Calculated properties

PBEsol on HSE06 geometries run on 4H-silicon carbide, oxygen–fluorine complex (O(C)–F(i)), 4H polytype, charge 0, spin 1/2, on the quasi-cubic site of C, about Cs symmetry, nucleus: Si with 4 C at 1.89 to 1.90 Å, 3.3 Å from the atom with the most spin finished: net spin on the atom (in its Voronoi cell) = 0.018 electrons
PBEsol on HSE06 geometries run on β-silicon nitride, nitrogen–silicon divacancy (VN–VSi), charge +1, spin 1, on the N site with 3 Si at a mean 1.73 Å, about C1 symmetry, nucleus: Si with 4 N at 1.71 to 1.74 Å, 3.25 Å from the atom with the most spin, mean of 2 alike finished: net spin on the atom (in its Voronoi cell) = 0.005 electrons
r²SCAN on HSE06 geometries run on InGaZnO4 (P2/m), Si on Ga's site next to interstitial F, Ga and Zn ordered in rows, charge +1, spin 1/2, about C1 symmetry, nucleus: F with 1 Ga at 1.84 Å and 1 Zn at 1.95 Å, part of the defect, 2.29 Å from the atom with the most spin (remark: a lower, rearranged state exists) finished: net spin on the atom (in its Voronoi cell) = 0.037 electrons
DD-PBE0 on HSE06 geometries run on hexagonal lanthanum oxide, aluminum-on-lanthanum substitution (AlLa), charge +1, spin 1/2, about Cs symmetry, nucleus: La with 7 O at 2.35 to 2.77 Å, 4.98 Å from the atom with the most spin, mean of 2 alike finished: net spin on the atom (in its Voronoi cell) = 0.000 electrons
HSE06 run on sinoite (disilicon dinitride oxide), nitrogen–vacancy complex (NO–VO), charge +2, spin 1/2, about Cs symmetry, nucleus: Si with 1 O at 1.62 Å and 3 N at 1.72 to 1.73 Å, 3.22 Å from the atom with the most spin, mean of 2 alike finished: net spin on the atom (in its Voronoi cell) = 0.000 electrons
r²SCAN on HSE06 geometries run on monoclinic hafnium oxide (P21/c, #14), nickel interstitial (Ni(i)), charge +1, spin 1/2, about Ci symmetry, nucleus: Hf with 7 O at 2.04 to 2.25 Å, 3.78 Å from the atom with the most spin, mean of 2 alike finished: net spin on the atom (in its Voronoi cell) = 0.003 electrons
HSE06 run on diamond cubic Si (Fd-3m), interstitial vanadium (V, which isn't a vacancy), charge +1, spin 2, about D2d symmetry, nucleus: Si with 4 Si at 2.35 to 2.41 Å and 1 V at 2.74 Å, 2.74 Å from the atom with the most spin, mean of 4 alike (remark: the ground state is unsure) finished: net spin on the atom (in its Voronoi cell) = 0.076 electrons, net s spin on the atom (in its PAW sphere) = -0.002 electrons, net p spin on the atom (in its PAW sphere) = 0.013 electrons, net d spin on the atom (in its PAW sphere) = 0.005 electrons
DD-PBE0 on HSE06 geometries run on zinc-blende SiGe (F-43m), vacancy of Si, an ordered alloy, charge -3, spin 1/2, about C2v symmetry, nucleus: Si with 4 Ge at 2.40 Å, 6.23 Å from the atom with the most spin, mean of 4 alike finished: net spin on the atom (in its Voronoi cell) = 0.009 electrons
DD-PBE0 on HSE06 geometries run on anatase titanium dioxide, iron-on-titanium substitution (FeTi), charge -2, spin 2, about D2d symmetry, nucleus: Ti with 6 O at 1.83 to 2.00 Å, 3.75 Å from the atom with the most spin, mean of 4 alike finished: net spin on the atom (in its Voronoi cell) = 0.003 electrons
DD-PBE0 on HSE06 geometries run on rutile tin dioxide (P42/mnm, #136), tin vacancy (VSn), charge -1, spin 1/2, about C1 symmetry, nucleus: Sn with 6 O at 2.00 to 2.26 Å, 3.07 Å from the atom with the most spin (remark: the state is in doubt) finished: net spin on the atom (in its Voronoi cell) = 0.000 electrons
HSE06 run on zinc-blende GaAs (F-43m), vacancy of Ga, charge 0, spin 3/2, about C3v symmetry, nucleus: As with 4 Ga at 2.45 to 2.47 Å, 4.02 Å from the atom with the most spin, mean of 3 alike finished: net spin on the atom (in its Voronoi cell) = 0.041 electrons, net s spin on the atom (in its PAW sphere) = 0.002 electrons, net p spin on the atom (in its PAW sphere) = 0.023 electrons
PBEsol on HSE06 geometries run on aluminum nitride, phosphorus-on-aluminum substitution (PAl), charge -3, spin 1/2, about C1 symmetry, nucleus: P with 1 N at 1.81 Å and 3 Al at 2.43 to 2.55 Å, part of the defect and with the most spin (remark: this charge is never the stable one) finished: net spin on the atom (in its Voronoi cell) = 0.469 electrons
PBEsol on HSE06 geometries run on gallium phosphide, phosphorus vacancy (VP), charge -2, spin 1/2, about C2 symmetry, nucleus: Ga with 4 P at 2.37 to 2.39 Å, 4.26 Å from the atom with the most spin, mean of 2 alike (remark: this charge is never the stable one) finished: net spin on the atom (in its Voronoi cell) = 0.029 electrons
r²SCAN on HSE06 geometries run on rutile germanium dioxide, fluorine–vacancy complex (FO–VGe), charge -2, spin 1/2, about Cs symmetry, nucleus: F with 2 Ge at 1.90 to 1.91 Å, part of the defect, 3.97 Å from the atom with the most spin finished: net spin on the atom (in its Voronoi cell) = 0.000 electrons
HSE06 run on wurtzite GaN (P63mc), Co on Ga's site, charge 0, spin 2, about Cs symmetry, nucleus: Co with 4 N at 1.94 to 1.96 Å, part of the defect and with the most spin finished: net spin on the atom (in its Voronoi cell) = 3.041 electrons, net s spin on the atom (in its PAW sphere) = 0.002 electrons, net p spin on the atom (in its PAW sphere) = 0.102 electrons, net d spin on the atom (in its PAW sphere) = 2.880 electrons
PBEsol on HSE06 geometries run on HZO (Pc, #7), fluorine–hydrogen complex (F(O)–H(i)), polar orthorhombic phase, Hf and Zr in alternate (001) planes, charge +1, spin 1/2, on the O site with 1 Hf and 2 Zr at a mean 2.11 Å, about C1 symmetry, nucleus: Zr with 7 O at 2.07 to 2.21 Å, 3.34 Å from the atom with the most spin (remark: this charge is never the stable one) finished: net spin on the atom (in its Voronoi cell) = 0.108 electrons